PBEsol+DMFT gives ZrNiBi(110) (F-43m) (4.4 Å thick) a calculated bandgap energy of 0.00 eV.

r2SCAN meta-GGA gives neutral interstitial Si in Ge11Si (R3) (48-atom host supercell) a largest host-atom relaxation distance of 0.100 Å.

WC predicts that YSc8 (I4/mmm) has a calculated bandgap energy of 0.00 eV.

r2SCAN meta-GGA gives Cd3ZnSe3Te(010) (Cm) (10.7 Å thick) a calculated bandgap energy of 1.85 eV.

r2SCAN meta-GGA predicts that the (100) surface of SrCaTi2O6 (I-42m) (10.8 Å film) has a surface formation energy of 1.13 J m⁻².

GGA-PBEsol predicts that In4GaP5 (I-4m2) (remark: without LO-TO splitting) has a maximum zone-center phonon frequency (no LO-TO splitting) of 342 cm-1.

GGA-PBEsol gives Cs2In2As2O (C2/m) a calculated minimum vertical band gap of 0.979 eV.

rVV10 predicts that a two-dimensional structure of MgS2C2O6F6 (R-3) (thickness 1 layer) has an energy of cleavage of 0.16 J m⁻².

HSEsol gives In2Al3P5(11-20) (R3m) (8.0 Å thick) a calculated minimum vertical band gap of 2.276 eV.

mBEEF gives Re substituting for Ti in rock-salt TiC (Fm-3m) (6.25% Re) an average DOS within approximately ±0.4 eV of the Fermi level of 0.258 states/eV per atom.

HSE06 hybrid DFT gives a Sb substitutional on Ge in LaZn2GaGe (Cmme) (1-in-6 replacement) an average DOS within approximately ±0.4 eV of the Fermi level of 0.239 states/eV per atom.

HSE06 hybrid DFT predicts that HfZr3Pt4Ga2Bi2 (C2) has an atomic volume of 21.1 A^3/atom.

GGA-PBEsol gives Lu2Au2Sn (P42/mnm) (remark: without LO-TO splitting) a maximum zone-center phonon frequency (no LO-TO splitting) of 157 cm-1.

rVV10 predicts that Nb3Te5Se (Cm) has a formation enthalpy of -0.43 eV atom⁻¹.

PET-OMat-S (machine-learned potential) gives the (010) surface of Y3GeTe2 (C2/m) (6.3 Å film) a surface formation energy of 1.24 J m⁻².

r2SCAN meta-GGA predicts that Y9Sn3PTe5 (C2) (far pair) has a lattice parameter a of 14.42 Å, a b of 13.03 Å, a cell parameter along the c axis of 12.32 Å and a shortest P–P distance of 7.523 Å.

MACE-MPA-0 (machine-learned potential) predicts that Sr6SiGeN6 (R3) has a bulk modulus B_0 of 59 GPa.

rev-vdW-DF2 gives Sb2Ga2STe3Se2 (Cm) a formation enthalpy of -0.24 eV atom⁻¹.

GGA-PBEsol predicts that the (110) surface of ZrNb2Mo (P4/mmm) (9.1 Å film) has a work function φ of 4.32 eV.

TASK predicts that MnAuCuAl (F-43m) has an average DOS within approximately ±0.2 eV of the Fermi level of 0.307 states/eV per atom, an average electron speed at the Fermi level of 8.939 10⁵ m/s, a spin polarization near E_F of -27.17 % and a largest atomic spin magnetic moment of 4.112 Bohr magnetons.

DFT-LDA gives a neutral Ba vacancy in BaCaZnTe3 (Cmcm) (vs. pure elements, 36 atoms/cell) (remark: doubtful: it includes the strain energy of another functional's geometry) an E_f of 6.12 eV.

r2SCAN meta-GGA gives the (100) surface of Ti6IrCo (I4/mmm) (10.6 Å film) (remark: doubtful) an average nearest-neighbor distance of 2.615 Å, a film thickness measured between the outermost atomic centers of 8.559 Å and a minimum distance between any two atoms of 2.494 Å.

GGA-PBEsol predicts that Ag3Au3Sn4Sb4 (P-1) has a crystallographic density D_x of 9.364 g/cm3, an average nearest-neighbor distance of 2.746 Å, a lattice parameter a of 6.757 Å, a b of 6.795 Å, an average distance from Au to its 7 nearest neighbors of 2.830 Å and an average distance from Ag to its 7 nearest neighbors of 2.842 Å.

HSE06 hybrid DFT predicts that CsGaH4 (Pnma) has a calculated bandgap energy of 6.10 eV.

r2SCAN meta-GGA gives La3Al3Si(010) (Imm2) (6.6 Å thick) a work function φ of 3.34 eV.

r2SCAN meta-GGA gives Zn substituting for In in InSn2Br5 (Fmmm) (1 in 4) (remark: doubtful) a net spin magnetic moment per cell of 1.003 Bohr magnetons.

HSE06 hybrid DFT predicts that an I substitutional on S in RbTlS (P3m1) (1-in-9 replacement) has a calculated largest spacing between adjacent energy levels near the Fermi level of 1.977 eV and a calculated energy of the lowest unoccupied state relative to the highest occupied state of 0.000 eV.

GGA-PBEsol predicts that CuIn2Se3Cl(010) (Cm) (4.1 Å thick) has an electron affinity (EA) of 4.47 eV.

HSE06 hybrid DFT predicts that a K substitutional on Sr in Sr2AuZn4Ge3 (C222) (1-in-6 replacement) has an average DOS within approximately ±0.4 eV of the Fermi level of 0.252 states/eV per atom.

HISS gives a neutral Te vacancy (next to 3 Cr) in InCr3VTe8 (R3m) (26-atom host supercell) a net spin magnetic moment per cell of 22 Bohr magnetons and a largest atomic spin magnetic moment of 3.707 Bohr magnetons.

HSE06 hybrid DFT gives the (110) surface of PbSnO3 (C2/m) (12.7 Å film) an ionisation energy of 6.03 eV.

DFT-LDA predicts that YTiIr2Al (I-4m2) has a calculated bandgap energy of 0.00 eV.